crystal & case & method & remark & O 1s XPS binding energy shift vs. the mean over O atoms in the defect-free film [eV] \\
\hline
underdense amorphous InGaZnO$_{4}$ of density 5.53 g/cm³ & O atom (of a hydroxyl; neighbours Zn at 2.19 Å (which has 4 O), In at 2.20 Å (5 O), In at 2.28 Å (6 O); H at 0.971 Å; 0.97 Å from the defect) at an O vacancy holding two H (charge +2; as one H on metal and a hydroxyl; the missing O was bonded to 1 In and 2 Ga; nearest metals Ga at 1.7 Å, In at 2.2 Å, Ga at 2.5 Å, Zn at 3.0 Å and Ga at 3.5 Å) & HSE06 ΔSCF on r2SCAN geometries & a learned potential made the glass; without the cell's charged background, about 0.2 eV higher per unit of positive charge & 2.05 \\